Computed values

PBE0 run on ScIn2GaO6 (space group #146) (remark: doubtful: it includes the strain energy of another functional's geometry) finished: formation energy referenced to the R3 phases of ScIn3O6 and ScGa3O6 = 18.04 meV atom⁻¹